Computed values

[r2SCAN on r2SCAN+rVV10 geometries] distorted cubic TaN(100) without adsorbates, C atom (bonded to H and 2 C; C-C 1.37 to 1.46 Å) of intact adsorbed Pt(MeCp)Me3, coverage 0.65 × 10¹⁴ cm⁻² (remark: the thin slab distorts; the surface is metastable, as it has a lower form; partly dissociated, with a bond stretched by over 18%): Bader atomic charge q(C) in the electronic ground state = -0.03 e, final-state partial charge on C from Bader analysis, including the charge of the core hole = -1.25 e, ΔN_Bader of the adsorbate (core-hole state minus ground state, overestimates charge transfer) = 0.62
[r2SCAN on r2SCAN+rVV10 geometries] clean (110) surface of GaAs, C atom (in C2H6N; bonded to 3 H and N; one of 2 alike) of the adsorbed product of the step Ti(NMe2)4 → Ti(NMe2)3* + NMe2*, coverage 0.74 × 10¹⁴ cm⁻² (remark: the product may have lower forms): Bader atomic charge q(C) in the electronic ground state = 0.39 e, final-state partial charge on C from Bader analysis, including the charge of the core hole = -0.76 e, ΔN_Bader of the adsorbate (core-hole state minus ground state, overestimates charge transfer) = 0.19
[r2SCAN on r2SCAN+rVV10 geometries] clean (111) surface of palladium, C atom (in C2H5; bonded to 3 H and C) of the adsorbed product of the step ZnEt2 → ZnEt* + Et*, coverage 0.95 × 10¹⁴ cm⁻² (remark: the product may have lower forms): Bader atomic charge q(C) in the electronic ground state = -0.02 e, final-state partial charge on C from Bader analysis, including the charge of the core hole = -1.13 e, ΔN_Bader of the adsorbate (core-hole state minus ground state, overestimates charge transfer) = 0.54
[r2SCAN on r2SCAN+rVV10 geometries] β-Si₃N₄ (0001) facet functionalized with NH₂ at 6.0/nm² and NH at 6.0/nm², C atom (in C9H24N3Zr; bonded to 3 H and N; one of 3 alike) of the adsorbed product of the step N-H* + Zr(NEtMe)4 → N-Zr(NEtMe)3* + HNEtMe, coverage 0.67 × 10¹⁴ cm⁻² (remark: the product may have lower forms): Bader atomic charge q(C) in the electronic ground state = 0.39 e, final-state partial charge on C from Bader analysis, including the charge of the core hole = -0.75 e, ΔN_Bader of the adsorbate (core-hole state minus ground state, overestimates charge transfer) = 0.11, range of initial-state C 1s core-level shifts among like atoms (max − min) = 0.38 eV